Calculated properties

crystal & symmetry & case & method & result \\
\hline
AuRbC$_{2}$N$_{2}$ & No. 148 & - & GGA-PBE & lattice parameter along the a axis 8.019 Å; c lattice constant 26.46 Å; calculated density 3.393 g/cm^3; ⟨d$_{NN}$⟩ 1.622 Å; minimum first-shell distance around Rb 3.052 Å; d$_{max}$ from Rb to its first coordination shell 3.116 Å \\
GaIn$_{2}$P$_{3}$ & No. 44 & strained +6.75% in shear between [010] and [001] & GW (G0W0 from PBE) & calculated E$_{gap}$ 1.23 eV \\
Zn$_{2}$Cu$_{2}$MgO$_{5}$ & No. 160 & - & MACE-MPA-0 (machine-learned potential) & volume per atom 12.2 Å³ per atom \\
Ni12AsP2 & Pm & - & GGA-PBE & magnetic moment per atom 0.00 μB per atom \\